Formula  Space group  Method  Density of states at the Fermi level with spin-orbit coupling [per eV per atom]
Y2AuAl6Si4  R-3m  r2SCAN meta-GGA  0.22